r²SCAN on r²SCAN+rVV10 geometries predicts that a surface Mo atom (bonded to 10 Mo, and to Cl of the adsorbate; level with the adsorbate-free surface's top heavy atom; one of 3 alike) beside intact adsorbed WOCl4 on bare (110)-oriented molybdenum surface (coverage 0.89 per nm²) (remark: partly dissociated, with a bond stretched by over 18%; at best metastable, as a reacted form is lower) has a Bader charge of Mo (ground state) of 0.12 e and a Bader charge of Mo (with the core hole, counting its charge) of -0.31 e.